Simulation summary

At the PBE+D3(BJ) level, a two-dimensional (2D) nanosheet of MoSTe (space group #160) (1 layer) (remark: doubtful) shows an electron affinity of 3.3 eV.
At the BLYP level, a (010) slab of ordered Sc0.75Al0.25N (space group #12) (7.7 Å film) shows an electron affinity of 2.3 eV.